Calculated properties

According to r²SCAN+rVV10, substitutional N on the P site (site 3 of 4) in Al5 As3 Ga2 P4 [No. 160] (substitution level 1/16) has a substitution energy of 0.24 eV.
According to r2SCAN meta-GGA, substitutional S on the Br site in Al1 Br1 H6 O4 [No. 15] (substitution level 1/4) has a substitution energy of 2.88 eV.